| crystal | space group | case | method | remark | result | measured |
|---|---|---|---|---|---|---|
| InGaSb₂ | No. 160 | substitutional Pb on the Ga site (Pb_Ga) (site 1 of 2), x_Pb = 12.5% | PBE | - | density of states within about 0.4 eV of the Fermi energy 0.118 states/eV per atom | - |
| Mg2GeHfO6 | R3 | Al substituting for Hf, 1 in 4 | r2SCAN+D3(BJ)-ATM | - | calculated largest eigenvalue gap in the neighborhood of the Fermi level 4.721 eV; calculated energy gap between occupied and unoccupied states 0.000 eV | - |
| YTi₂Si₂ | No. 164 | - | PBE | - | density of states within about 0.4 eV of the Fermi energy 0.836 states/eV per atom; spin polarisation near the Fermi level 3.25 %; largest on-site spin moment 0.495 μB | - |
| YScInN3 | P3m1 | neutral Y-on-Sc antisite, 24-atom cell | PBEsol | - | average outward relaxation of the first-neighbor shell around the defect 0.059 Å; largest host-atom relaxation distance 0.073 Å | - |
| Sc3InAl2Sb6 | P4mm | neutral Al vacancy (site 1 of 2), 48-atom cell | PBE | - | density of states within about 0.4 eV of the Fermi energy 0.453 states/eV per atom | - |
| Sc₃AlInN₅ | No. 8 | neutral N-site vacancy (V_N) (site 3 of 5), 30-site supercell, all Δμ = 0 relative to the elemental phases | r2SCAN | doubtful: it includes the strain energy of another functional's geometry | formation energy 3.4 eV | - |
| VMoB₄ | No. 47 | neutral antisite vanadium on the Mo sublattice, 24 atoms per supercell | PW91 | - | density of states within about 0.4 eV of the Fermi energy 0.446 states/eV per atom | - |
| silicon carbide (SiC) | No. 12 | (100) facet, 14.9 Å slab | r2SCAN+D3(BJ) | - | surface energy 1.7 J/m^2 | SiC (hexagonal, P63mc): mean surface energy = 3 J/m² |
| In₂GaAl₃N₆ | No. 8 | neutral N-site vacancy (V_N) (site 1 of 6), 36 atoms per supercell | PBEsol | - | average outward relaxation of the first-neighbor shell around the defect 0.020 Å; largest host-atom relaxation distance 0.251 Å | - |
| Co₂PdNi | No. 47 | (110) facet, 8.3 Å slab | PBE | doubtful: it includes the strain energy of another functional's geometry | surface energy 1.9 J/m^2 | - |
| Cd₂Mn₃Te₅ | No. 160 | (112̄0) facet, 9.0 Å slab | PBE | not the ground state | largest on-site spin moment 4.610 μB | - |
| KNaF2 | R-3m | (11-20) surface, 8.7 Å film | PBEsol | - | ionization energy 5.8 eV | - |
| zinc-blende ZnS | - | (110) facet, 9.5 Å slab | r2SCAN | - | calculated E_gap 3.0 eV | bulk ZnS (zinc blende, F-43m): band gap = 3.68 eV (direct, bulk) |
| rhombohedral graphite (carbon) | No. 166 | 2D sheet, layer number N = 1 | rev-vdW-DF2 | - | cleavage energy 0.4 J/m^2 | - |
| MgZnO2 | Cmmm | - | PBE | - | calculated largest eigenvalue gap in the neighborhood of the Fermi level 2.021 eV; calculated energy gap between occupied and unoccupied states 2.021 eV | Mg0.5Zn0.5O (alloy): band gap = 4.5 eV (film) |
| iridium dioxide (IrO₂) | No. 136 | neutral Ir-site vacancy (V_Ir), 24 atoms per supercell | PBE | - | average outward relaxation of the first-neighbor shell around the defect 0.104 Å; largest host-atom relaxation distance 0.143 Å | - |
| NbVN₂ | No. 156 | (112̄0) facet, 4.7 Å slab | PBE | - | density of states within about 0.2 eV of the Fermi energy 0.501 states/eV per atom | - |
| InGaAlAs₃ | No. 156 | (112̄0) facet, 10.4 Å slab | PET-MAD-S 1.6+D3(BJ) (machine-learned potential) | - | surface energy 0.8 J/m^2 | - |
| HgZn₅Se₂Te₄ | No. 156 | substitutional As on the Se site (As_Se) (next to 3 Hg and 1 Zn), site fraction 1/6 | PBEsol | - | calculated largest eigenvalue gap in the neighborhood of the Fermi level 0.267 eV; calculated energy gap between occupied and unoccupied states 0.000 eV | - |
| MgHg₂Zn₃S₆ | No. 8 | neutral native Zn interstitial (Znᵢ), 24 atoms per supercell | HSE06@PBE | - | calculated largest eigenvalue gap in the neighborhood of the Fermi level 1.512 eV; calculated energy gap between occupied and unoccupied states 1.512 eV | - |
| AlIn | No. 123 | substitutional Zn on the In site (Zn_In), site fraction 1/16 | r2SCAN+rVV10 | - | density of states within about 0.4 eV of the Fermi energy 0.407 states/eV per atom | - |
| GaAl₂P₃ | No. 9 | (010) facet, 5.8 Å slab | PBE+D3(BJ) | - | ionization energy 5.6 eV | - |
| PtNiSi | No. 216 | (110) facet, 5.9 Å slab | PBE | - | work function 4.9 eV | - |
| LiCl | P63mc | (11-20) surface, 11.8 Å film | r2SCAN+D4 | - | calculated E_g^dir 6.631 eV | bulk LiCl (NaCl structure, Fm-3m): band gap = 9.4 eV |
| Al7As4Sb3 | R3m | Si substituting for Al (site 6 of 7), 1 in 21 | PBE | doubtful | M_tot per cell 0.369 μB; largest on-site spin moment 0.082 μB | - |
| WSSe | P-3m1 | sheet, 1 layer | LDA | doubtful | ionization energy 5.3 eV | - |
| NiAs2 | Fm-3m | (110) surface, 8.3 Å film | LDA | - | density of states within about 0.2 eV of the Fermi energy 0.455 states/eV per atom | - |
| chalcopyrite magnesium silicon arsenide | - | substitutional Ge on the As site (Ge_As), site fraction 1/16 | vdW-DF2 | - | M_tot per cell 1 μB; largest on-site spin moment 0.465 μB | - |
| Ti₂NbN₃ | No. 139 | (001) facet, 6.4 Å slab | r2SCAN+rVV10 | - | work function 3.0 eV | - |
| B3 aluminium phosphide | - | substitutional S on the P site (S_P), site fraction 1/16 | MACE-MPA-0 (machine-learned potential) | - | substitution energy -0.3 eV | - |
| Nb₂Mo₂SSe₇ | No. 156 | - | PBE+D3(BJ) | doubtful | density of states within about 0.4 eV of the Fermi energy 0.388 states/eV per atom | - |
| t-hafnia | - | (100) facet, 3.6 Å slab | LAK | - | electron affinity χ 2.0 eV | HfO2 (phase not stated): electron affinity = 2.5 eV |